Computed values

## CaAu2Ge (Cmcm)
r²SCAN results
electrons per atom (filled shells, Au 5d): 9.7
band centre from the Fermi level (filled shells, Au 5d): -4.85 eV
electrons per atom (filled shells, Ge 4s): 1.7
band centre from the Fermi level (filled shells, Ge 4s): -8.66 eV
electrons per atom (filled shells, Ge 4p): 3.4
band centre from the Fermi level (filled shells, Ge 4p): -3.40 eV